Simulation summary

N4 O2 Ti9 (space group No. 165)
functional: r2SCAN
bulk modulus: 231 GPa

O56 P16 Sb1 W7 (space group No. 2)
functional: r2SCAN+U
bulk modulus: 61 GPa

Ca3 Eu1 O4 (space group No. 123)
functional: r2SCAN
bulk modulus: 112 GPa

Ba3 Fe3 N5 (space group No. 2)
functional: r2SCAN
bulk modulus: 76 GPa

Cu3 Ta1 (space group No. 59)
functional: r2SCAN
bulk modulus: 193 GPa

Hf3C2N (space group P-3m1)
functional: PBEsol
bulk modulus: 259 GPa

Mn1 Mo4 Ta5 (space group No. 12)
functional: r2SCAN
bulk modulus: 198 GPa

Ta3W13 (space group Pm-3m)
functional: r2SCAN
bulk modulus: 299 GPa

Mg1 O7 V3 (space group No. 62)
functional: r2SCAN+U
bulk modulus: 80 GPa

Cd3 Mg1 Sr3 (space group No. 12)
functional: r2SCAN+rVV10
bulk modulus: 28 GPa

Al1 Li2 Mg6 (space group No. 69)
functional: r2SCAN
bulk modulus: 37 GPa

B1 Br5 Y4 (space group No. 12)
functional: r2SCAN+rVV10
bulk modulus: 36 GPa

La3AlSe6 (space group Cmc21)
functional: r2SCAN
bulk modulus: 52 GPa

Hf1 O6 Ti2 (space group No. 12)
functional: r2SCAN
bulk modulus: 174 GPa

As1 Po2 Si1 Zr2 (space group No. 115)
functional: r2SCAN
bulk modulus: 36 GPa

Cr2O3 (space group R-3c)
functional: r2SCAN
bulk modulus: 234 GPa
experiment: bulk modulus = 238 GPa (corundum type, Birch-Murnaghan fit, K' fixed at 4)

Ti2ZnB2 (space group Cmmm)
functional: PBEsol
bulk modulus: 181 GPa

3R-LaCuO2
functional: r2SCAN+rVV10
bulk modulus: 111 GPa
experiment: bulk modulus = 154 GPa (delafossite, rhombohedral, powder, high-pressure XRD)

O16 Ti1 Zr7 (space group No. 1)
functional: r2SCAN
bulk modulus: 135 GPa

Gd1 Ru2 Ta1 (space group No. 123)
functional: r2SCAN
bulk modulus: 170 GPa

In3 Te4 (space group No. 166)
functional: r2SCAN+rVV10
bulk modulus: 34 GPa

Cs2 O4 U1 (space group No. 139)
functional: r2SCAN+rVV10
bulk modulus: 56 GPa

CaSn3S4 (space group Pm)
functional: r2SCAN+rVV10
bulk modulus: 44 GPa

Ag1 Sn1 Y1 (space group No. 186)
functional: r2SCAN
bulk modulus: 78 GPa

Cl2 K1 Rb1 (space group No. 166)
functional: r2SCAN
bulk modulus: 18 GPa
experiment: K0.5Rb0.5Cl (alloy, rock salt, Fm-3m): bulk modulus = 16.9 GPa (300 K, adiabatic, from single-crystal constants, resonance)

Hg5Te4S (space group I-4)
functional: r2SCAN+rVV10
bulk modulus: 46 GPa

In3 Mg1 (space group No. 221)
functional: r2SCAN+rVV10
bulk modulus: 48 GPa

Cu4 Ga3 Hg8 Rh1 S16 (space group No. 82)
functional: r2SCAN
bulk modulus: 70 GPa

Ba1 Ge3 Pt1 (space group No. 107)
functional: r2SCAN
bulk modulus: 84 GPa

O4 Pb1 Pd2 (space group No. 88)
functional: r2SCAN
bulk modulus: 127 GPa

wurtz-stannite Cu2MgSiS4
functional: r2SCAN+rVV10
bulk modulus: 83 GPa

Zn2SiO4 (space group Pbca)
functional: r2SCAN
bulk modulus: 121 GPa